WNbC2 [Pmm2, orthorhombic] / r2SCAN+rVV10 / calculated E_gap: 0.00 eV
MnAgF6 [R-3, rhombohedral] / r2SCAN / lowest zone-centre optic mode frequency (negative when imaginary): -357.9 1/cm
ZnGdPtGe2 [I-4m2, tetragonal] / r2SCAN / V/N: 18.2 A^3/atom
RbMoF6 [R-3, rhombohedral] / LDA / density of states N(E) averaged over approximately E_F ± 0.2 eV: 0.971 states/eV per atom / degree of spin polarisation around E_F: 99.83 % / highest spin magnetic moment among all atomic sites: 0.789 μB